P63/mmc Ti2AlC(0001) on Pnma NiSi(001) | r²SCAN+rVV10 | work of separation 4.25 J m⁻² | minimum interfacial distance 2.40 angstrom | ΔΦ (Ti2AlC relative to NiSi) 0.163 eV
Pm-3m CsBr(110) on Fm-3m Na2Te(111), fit 3 | r²SCAN+rVV10 with HSE06 band edges | Ev(CsBr) - Ev(Na2Te) -1.98 eV | Ec(CsBr) - Ec(Na2Te) 0.865 eV
film of SrO(100) (Fm-3m) on HfO2(001) (Pbca), lattice match 2 | r²SCAN+rVV10 | work of separation 1.48 J m⁻² | minimum interfacial distance 2.14 angstrom | interfacial dipole -3.44 eV
film of Nb3Te4(10-10) (P63/m) on WO3(001) (P4/nmm) | r²SCAN+rVV10 | minimum interfacial distance 1.94 angstrom | interfacial dipole -2.53 eV
film of CaTa4O11(11-20) (P6322) on CaCrO4(110) (I41/amd) | r²SCAN+rVV10 | work of separation 0.864 J m⁻² | minimum interfacial distance 2.06 angstrom | interfacial dipole 1.81 eV
P63/mmc BN(0001) on P-3m1 SrMg2Bi2(0001), fit 2 | r²SCAN+rVV10 with HSE06 band edges | Ev(BN) - Ev(SrMg2Bi2) -3.70 eV | Ec(BN) - Ec(SrMg2Bi2) 1.25 eV
Ir(001)/rutile-structured SnO2(110) interface | r²SCAN+rVV10 | separation between the metal and substrate slabs 1.59 angstrom
Mg3NF3(100) (Pm-3m) covered by LiI(100) (Fm-3m) | r²SCAN+rVV10 with HSE06 band edges | Ev(LiI) - Ev(Mg3NF3) 1.16 eV | Ec(LiI) - Ec(Mg3NF3) 0.637 eV
monolayer MoS2 on Ca2N | r²SCAN+rVV10 | unrelaxed work of separation W_sep 1.50 J m⁻² | sheet-to-surface distance 2.56 angstrom | contact work function 3.58 eV | vacuum level with the sheet relative to that without it 1.04 eV
C2/c Ta2O5(100) on C2/m ZnV2O6(001) | r²SCAN+rVV10 with HSE06 band edges | Ev(Ta2O5) - Ev(ZnV2O6) 0.254 eV | Ec(Ta2O5) - Ec(ZnV2O6) 1.36 eV
Fm-3m Pt(100) on I4/mmm Ba2ZrO4(001) | r²SCAN+rVV10 (remark: this method failed a lab check: work of separation) | work of separation 1.49 J m⁻²
Ga2O3(01-12) (R-3c) covered by ZnSiN2(010) (Pna21) | r²SCAN+rVV10 with HSE06 band edges | Ev(ZnSiN2) - Ev(Ga2O3) 1.02 eV | Ec(ZnSiN2) - Ec(Ga2O3) 1.27 eV
film of TbHg(100) (Pm-3m) on 4H SiC(11-20) | r²SCAN+rVV10 (remark: this method failed a lab check: work of separation) | work of separation 3.57 J m⁻²
film of NaCl(100) (Fm-3m) on BiCuS2(001) (Pnma) | r²SCAN+rVV10 | work of separation 0.242 J m⁻² | minimum interfacial distance 2.94 angstrom | interfacial dipole -0.0886 eV
film of TiO2(110) (P42/mnm) on MoO3(100) (Pnma) | r²SCAN+rVV10 | work of separation 0.203 J m⁻² | minimum interfacial distance 2.62 angstrom | interfacial dipole 0.0109 eV
film of SnF4(001) (I4/mmm) on PtF4(010) (Fdd2), lattice match 2 | r²SCAN+rVV10 | work of separation 0.253 J m⁻² | minimum interfacial distance 2.00 angstrom | interfacial dipole -0.912 eV
Fm-3m TiN(100) on R-3m BaGeF6(11-20) | r²SCAN+rVV10 | minimum interfacial distance 2.34 angstrom | interfacial dipole 0.0113 eV
junction between SiGe (90.625% Ge) and GaAs on a (110) GaAs substrate | HSE06 with spin–orbit coupling | Ev(Si0.09375Ge0.90625) - Ev(GaAs) 0.533 eV | calculated Eg(Si0.09375Ge0.90625) 0.745 eV | calculated Eg(GaAs) 1.30 eV
SiC(110) (F-43m) covered by ThOS(001) (P4/nmm) | r²SCAN+rVV10 with HSE06 band edges | Ev(ThOS) - Ev(SiC) -0.761 eV | Ec(ThOS) - Ec(SiC) -1.14 eV
film of In(101) (I4/mmm) on LiNbO2(0001) (P63/mmc) | r²SCAN+rVV10 (remark: this method failed a lab check: work of separation) | work of separation 0.685 J m⁻²
Zr on BeTe(110) | r²SCAN with HSE06 band edges (remark: this method failed a lab check: a barrier's change between two contacts on one III–V crystal; this method failed a lab check: a barrier's change between two nitrides or other such compounds on Si or Ge) | Ec − EF at the interface 1.29 eV | EF − Ev at the interface 1.12 eV
film of Mo5Ge3(100) (I4/mcm) on AlF3(01-12) (R-3c) | r²SCAN+rVV10 | minimum interfacial distance 2.15 angstrom | interfacial dipole -0.478 eV
trigonal Ta6CN2 (space group No. 162), partner: Mg(0001) | r²SCAN+rVV10 | r2SCAN+rVV10 work of adhesion Wad with Mg(0001) 2.36 J m⁻² | wetting ratio with the magnesium (0001) surface calculated using r2SCAN with the rVV10 van der Waals correction 1.67 | interface energy with Mg(0001) (r2SCAN+rVV10) 0.87 J m⁻²
TcP3(100) (Pnma) covered by ZrO2(001) (P42/nmc) | r²SCAN+rVV10 with HSE06 band edges | Ev(ZrO2) - Ev(TcP3) -4.11 eV | Ec(ZrO2) - Ec(TcP3) 0.629 eV